DFT results

amorphous SiO₂ with 4.1 OH groups/nm², C atom (in a molecule with no bond to the surface; bonded to 2 H and 2 C; one of 2 alike) of intact adsorbed BuOH, areal coverage of 0.69 per square nanometer
functional: r2SCAN on r2SCAN+rVV10 geometries
remark: one small patch, and a learned potential made the glass; the surface is metastable, as it has a lower form
Bader atomic charge q(C) in the electronic ground state: 0.11 e
C Bader charge (core-hole state, incl. hole charge): -1.05 e
adsorbate's uptake of Bader electrons in response to core ionisation (overstates the charge transfer): 0.06
initial-state ΔBE(C 1s) range across like atoms (max − min): 0.34 eV

O(2×2)/Ru(0001) surface with hcp-site O at 1/4 ML coverage, C atom (in C2H5; bonded to 2 H and C, and to Ru of the surface) of reacted GaEt3 (split into C4H10Ga (on Ru) and C2H5 (on Ru)), areal coverage of 0.99 per square nanometer
functional: r2SCAN on r2SCAN+rVV10 geometries
remark: other products may be lower
Bader atomic charge q(C) in the electronic ground state: -0.19 e
C Bader charge (core-hole state, incl. hole charge): -1.09 e
adsorbate's uptake of Bader electrons in response to core ionisation (overstates the charge transfer): 0.74